Calculated properties

compound  case  functional  d_TS(N-H), breaking bond [Å]  abs(ν_imag) at the TS, rigid slab [cm^-1]  net QTAIM charge on the adsorbate in the transition state [e]  ZPE(TS) − ZPE(reactant state) [eV]
H transfer from adsorbed NH3 to the surface, leaving adsorbed NH2, on Ir(111) already bearing 1.9 MeCp ligands per square nanometer  slab cell with a surface area of 1.61 nm²  rev-vdW-DF2  1.60  852  -0.14  -0.23